Relaxed structures from a DFT study of Ca on Al's site next to Ti on Al's site in AlN (P63mc)

They can include metastable forms, forms that only their symmetry keeps from distorting, and reference structures, such as a clean host or a free molecule. Many lattices were held, and may come from another functional. Learned potentials proposed many of the starting structures, and made any amorphous part.

A supercell with the defect (78 Al, 1 Ca, 80 N and 1 Ti atoms), relaxed in r2SCAN:
160
Lattice="-12.4285 0 0 6.2142 -5.3817 9.9579 -1.5536 13.4542 0" pbc="T T T"
Al -3.108 1.801 -0.001
Al -7.746 4.499 0.011
Al -4.664 4.475 -0.001
Al -1.571 4.506 0.001
Al -9.307 7.15 0.013
Al -3.129 7.149 0.005
Al -12.429 7.175 0
Al -6.21 7.175 0.005
Al -4.674 9.864 0.002
Al -6.221 12.566 0.013
N -7.766 -0.901 1.905
N -4.657 -0.893 1.906
N -1.545 -0.903 1.886
N -9.323 1.797 1.906
N -6.214 1.787 1.898
N -3.103 1.791 1.898
N 0.001 1.8 1.904
N -10.88 4.485 1.899
N -7.761 4.489 1.921
N -4.659 4.481 1.902
N -1.558 4.489 1.9
N -9.316 7.166 1.92
N -6.213 7.176 1.913
N -3.113 7.172 1.903
N -0.003 7.182 1.897
N -10.873 9.866 1.899
N -7.765 9.867 1.902
N -4.662 9.87 1.9
N -1.557 9.875 1.883
N -10.877 -0.897 2.206
Al -7.774 0.892 2.488
Al -4.658 0.898 2.491
Al -1.544 0.895 2.488
Al -9.327 3.587 2.484
Al -6.208 3.576 2.482
Al -3.103 3.584 2.487
Al -0.006 3.591 2.492
Al -10.884 6.275 2.482
Al -7.76 6.28 2.503
Al -4.661 6.273 2.493
Al -1.555 6.279 2.486
Al -9.322 8.974 2.481
Al -6.213 8.973 2.491
Al -3.108 8.97 2.483
Al 0 8.979 2.485
Al -7.766 11.665 2.492
Al -4.659 11.665 2.49
Al -10.876 0.913 2.552
Al -10.862 11.654 2.55
Al -1.563 11.654 2.559
N -9.29 -1.811 4.442
N -6.208 -1.786 4.388
N -3.107 -1.785 4.383
N -0.036 -1.815 4.444
N -7.77 0.898 4.393
N -4.657 0.896 4.39
N -1.551 0.894 4.389
N 1.548 0.935 4.443
N -9.33 3.588 4.384
N -6.208 3.574 4.377
N -3.102 3.582 4.384
N -0.007 3.594 4.394
N -7.762 6.28 4.438
N -4.661 6.274 4.396
N -1.553 6.277 4.379
N 1.541 6.274 4.379
N -9.324 8.974 4.377
N -6.211 8.974 4.396
N -3.105 8.968 4.374
N -0.004 8.974 4.388
Al 1.551 -0.897 4.93
Al -7.766 4.451 4.927
Al -9.349 7.189 4.926
Al -7.758 -0.895 4.995
Al -4.657 -0.897 4.981
Al -1.563 -0.893 5.002
Al -9.32 1.796 4.993
Al -6.212 1.782 4.978
Al -3.103 1.79 4.979
Al -0.009 1.804 4.997
Al -4.656 4.47 4.965
Al -1.558 4.488 4.98
Al 1.546 4.483 4.975
Al -6.19 7.191 4.982
Al -3.098 7.18 4.964
Al -0.009 7.179 4.972
Al -7.775 9.877 4.965
Al -4.646 9.879 4.967
Al -1.561 9.856 5.001
Al 1.552 9.862 4.994
N -6.236 -3.573 6.849
N -3.078 -3.562 6.849
N -7.774 4.396 6.833
N -4.659 4.456 6.849
N -9.397 7.212 6.832
N -3.082 7.189 6.845
N 0 -3.595 6.894
N 3.096 -3.587 6.889
N -7.768 -0.89 6.888
N -4.657 -0.902 6.883
N -1.553 -0.886 6.892
N 1.547 -0.9 6.862
N -6.209 1.776 6.879
N -3.104 1.785 6.878
N -0.008 1.8 6.893
N 3.103 1.78 6.887
N -1.558 4.487 6.881
N 1.551 4.485 6.88
N -6.169 7.204 6.927
N -0.012 7.179 6.868
Ti -7.822 6.246 7.368
Al -6.218 -1.782 7.475
Al -3.097 -1.783 7.483
Al 0.002 -1.794 7.462
Al 3.097 -1.785 7.457
Al -7.769 0.895 7.476
Al -4.653 0.889 7.473
Al -1.553 0.898 7.483
Al 1.543 0.882 7.46
Al 3.072 3.55 7.481
Al -6.186 3.555 7.467
Al -3.101 3.574 7.476
Al -0.01 3.586 7.477
Al -4.579 6.241 7.458
Al -1.555 6.281 7.474
Al 1.505 6.272 7.476
Al -3.11 8.968 7.472
Al -0.006 8.968 7.477
Al 3.098 9.008 7.471
Al -6.202 9.066 7.458
N 4.384 6.116 9.2
N -4.659 -4.184 9.274
N -4.414 6.132 9.275
N -1.56 -4.489 9.373
N 1.556 -4.482 9.374
N 4.669 -4.484 9.367
N 0.002 -1.799 9.371
N 3.104 -1.791 9.365
N -6.244 -1.735 9.369
N -3.077 -1.736 9.379
N -4.659 0.904 9.374
N -1.538 0.897 9.381
N 1.542 0.88 9.367
N 4.652 0.912 9.373
N -3.075 3.532 9.373
N 3.067 3.54 9.369
N -6.215 3.592 9.362
N 0 3.582 9.373
N -1.508 6.275 9.369
N 1.506 6.276 9.365
Al 4.615 4.415 9.947
Ca -6.222 7.178 9.934
Al -0.004 -3.592 9.956
Al -6.216 -3.52 9.956
Al -3.098 -3.528 9.956
Al -4.663 -0.892 9.955
Al -4.61 4.45 9.951
Al -1.551 4.482 9.956
Al -3.062 7.153 9.956
Al 3.033 7.174 9.95
